## ZrMo3Ge2 (zirconium molybdenum germanide) (I4mm), constrained to the ZrTi3Ge2 lattice
LDA results
density of states within about 0.2 eV of the Fermi level: 0.980 states/eV per atom

## CsRbNa2Ti2O6 (Amm2), +3.6% uniaxial strain along [100]
r2SCAN results
calculated smallest direct gap: 4.033 eV

## BaSrCu4O4 (I-4m2)
r2SCAN results
volume: 15.6 Å³/atom

## intermetallic W2IrCuAl2 (F222)
PBEsol results
density: 12.68 g/cm³
mean distance to the nearest neighbour: 2.509 Å
lattice constant a: 4.877 Å
lattice constant b: 7.871 Å
lattice constant c: 9.244 Å
mean distance from the W site to its first shell of neighbours: 2.570 Å

## NbSbO5 (P4/n)
r2SCAN results
energy of formation: -2.03 eV/atom

## w-BN (P63mc)
HSE12 results
calculated band gap: 6.94 eV
measured: BN (h-BN, P63/mmc): band gap = 5.97 eV (approximate)

## Lu2InBiO6 (lutetium indium bismuth oxide) (R3)
r2SCAN results
mean electron mass: 0.89 m_e

## InAgSeTe (R-3m)
PBEsol results
density of states within about 0.2 eV of the Fermi level: 0.264 states/eV per atom